Computed values

NbMnSi (space group P-62m) / r²SCAN / gain of a non-collinear order over the lowest collinear one 2.3 meV per magnetic atom / gain of a non-collinear order with the crystal held 3.5 meV per magnetic atom / gain of a non-coplanar order over the lowest flat or collinear one 0.0 meV per magnetic atom / gain of the lowest order found, collinear or not, over the try's own 2.3 meV per magnetic atom / angle between the nearest spins that lie on no one line 120 ° / net moment per magnetic atom with spins free to turn 0.00 μB
CaIn (space group Pm-3m), (110) face / RPBE / adsorption energy of H by RPBE -0.21 eV
CsTl<sub>3</sub>Bi<sub>2</sub> (space group P-62m) / r2SCAN+rVV10 / net moment 0.00 μB/atom
CuInGeS<sub>4</sub> (space group I-4) / r²SCAN / density 4.04 g/cm³ / energy above competing phases -4 meV/atom / cohesive energy 3.67 eV/atom; vs measured: CuInGeS4 (tetragonal): density 4.0777 g/cm³ (calculated from lattice parameters, X-ray)
PrRhBr (space group P-3m1), (0001) surface / r2SCAN+rVV10 / work function 4.71 eV
ScNi<sub>4</sub>P<sub>3</sub> (space group P4/mmm), (102) face / RPBE (remark: on (102), next to Ni, P and Sc) / energy of H2's fragments side by side in RPBE 0.58 eV
La3Ni2Si2N3 (space group I4/mmm), neutral N vacancy, N-rich / r²SCAN / defect formation energy 2.58 eV
beta-FeMoO4(110) / r2SCAN+U / adsorption energy of H on an anion 0.00 eV
Mn5GeB2 (space group I4/mcm) / r²SCAN / volume 10.7 Å³/atom
Sr<sub>4</sub>IrO<sub>6</sub> (space group R-3c) / HSE06 / calculated band gap 1.41 eV
Li2Mo3S4 (space group P1) / r²SCAN / bulk modulus 74 GPa
Hg2CdZnS4 (space group I-42m) / HSEsol / volume 23.3 Å³/atom